| formula | symmetry | case | theory | formation energy from the elements [eV/atom] | expt. |
|---|---|---|---|---|---|
| Zr3SbH | Pm-3m | - | DFT (r2SCAN) | -0.56 | - |
| ZnNa2S2 | I-42d | - | r2SCAN+rVV10 | -1.16 | - |
| InBi2Se4Cl | C2/m | - | r2SCAN+rVV10 | -0.66 | - |
| vanadyl molybdate (VMoO5) | P4/n | - | HSE06+D3 | -2.15 | - |
| AlNi6W | P4/mmm | - | DFT (r2SCAN) | -0.23 | - |
| indium monoselenide (InSe) | C2/m | - | vdW-DF3-opt2 | -0.44 | InSe (phase not stated): formation enthalpy -118 kJ/mol (298.15 K) |
| Ba2PCl | R-3m | - | HSEsol | -1.86 | - |
| AgMgLa | P-62m | - | DFT (r2SCAN) | -0.27 | - |
| PdCs2Se4 | I-42d | - | r2SCAN+rVV10 | -0.69 | - |
| Cs2AgCl4 | Cmmm | - | HSEsol | -1.44 | - |
| AlAu2La | Cmcm | - | DFT (PBE) | -0.73 | - |
| BiLi4S2Br3 | P3m1 | - | r2SCAN+D4 | -1.38 | - |
| Bi2Sn | R3m | - | DFT (r2SCAN) | 0.04 | - |
| SiB5C | C2/m | - | DFT (PBE) | 0.17 | - |
| ZrAcLiO4 | P4/nmm | - | DFT (r2SCAN) | -3.36 | - |
| Y2BaS4 | Pnma | - | hybrid DFT (HSE06) | -2.40 | - |
| Ba12Cr10O25(BO3)2 | R3 | - | r2SCAN+U | -2.73 | - |
| Bi3In2Na2K | Cmcm | - | r2SCAN+rVV10 | -0.33 | - |
| NiMgLa2O6 | R-3 | - | PBE+U | -2.68 | - |
| ReMgH8 | Cm | - | DFT (r2SCAN) | -0.06 | - |
| Be4Co5Si | P4/m | - | DFT (r2SCAN) | -0.32 | - |
| CoCa2O4 | Cmce | - | r2SCAN+U | -2.31 | - |
| NaMgAs | P4/nmm | - | rev-vdW-DF2 | -0.67 | - |
| CrV2O7 | C2/m | - | DFT (r2SCAN) | -2.36 | - |
| Zr3Mg7As4Se6 | P3m1 | non-spin-polarized | r2SCAN+rVV10 | -1.35 | - |
| Ba(HF2)F | P42/mnm | - | r2SCAN+rVV10 | -3.20 | - |
| Ba2Bi2O2Se3 | C2/m | - | r2SCAN+rVV10 | -1.74 | - |
| AlSc3 | P63/mmc | - | DFT (PBE) | -0.27 | - |
| sodium silanide (NaSiH3) | Pnma | - | DFT (r2SCAN) | -0.10 | - |
| VTeSe | P21/m | - | DFT (r2SCAN) | -0.68 | - |
| Mn7O12 | P-1 | - | DFT (r2SCAN) | -2.03 | - |
| HgNbO3 | R-3 | - | r2SCAN+U | -2.15 | - |